Within PBEsol, Ag8In2Sn (space group C2/m) (remark: without LO-TO splitting) is found to have a highest zone-center phonon frequency of 147 cm-1.
Zn_Zr× (8-fold site) in Sb₃ZnZr₅ (space group #193) (36-atom cell) was studied in r2SCAN, where its mean outward shift of the defect site's first shell of neighbours equals 0.007 Å and its largest shift of a host atom equals 0.104 Å.
Va_Se× (site 4 of 4) in Pt₂SSe₂Te (space group #6) (24-atom cell) was studied in rVV10, where its density of states within about 0.4 eV of the Fermi level equals 0.378 states/eV per atom.
Va_Cu× (site 1 of 2) in Cu₄Pt₃ (space group #146) (28-atom cell, Pt-rich) was studied in PBEsol, where its formation energy equals 1.3 eV.
the (010) Al₅Co₆Ga surface (space group #65) (6.0 Å film) was studied in LDA (remark: doubtful: it includes the strain energy of another functional's geometry), where its surface energy equals 2.6 J/m2.
Within HLE17, Rb2LiCrBr6 (space group P-3m1) is found to have a largest spin moment on one atom of 3.359 μB.
Within r²SCAN+D3(BJ), Ge_C (site 3 of 3) in C₅Ti₈ (space group #166) (1 in 10) (remark: doubtful: the average over energy may be far from the value at the Fermi level itself, and can even change the other way) is found to have a density of states within about 0.4 eV of the Fermi level of 0.504 states/eV per atom.
Within r²SCAN+rVV10, Fe substituting for Co in CoCuF6 (space group R-3) (1 in 4) (remark: doubtful: it includes the strain energy of another functional's geometry) is found to have a substitution energy of -2.8 eV.
Within rev-vdW-DF2, Hf_W in Co₂CrW (space group #123) (1 in 8) (remark: doubtful: it includes the strain energy of another functional's geometry) is found to have a substitution energy of -0.2 eV.
AsSb₄Te₇ (space group #164) was studied in r²SCAN+D3(BJ), where its density of states within about 0.4 eV of the Fermi level equals 0.365 states/eV per atom.
Within r2SCAN, Cd₂HgMgSe₄ (space group #121) is found to have a formation energy of -0.8 eV/atom.
Ba₂CdSb₂ (space group #36) was studied in HSE06, where its lattice constant a equals 4.907 Å, its lattice constant b equals 18.40 Å, its lattice constant c equals 8.503 Å, its density equals 5.457 g/cm³, its mean distance to the nearest neighbour equals 3.147 Å and its shortest distance between two atoms equals 2.917 Å.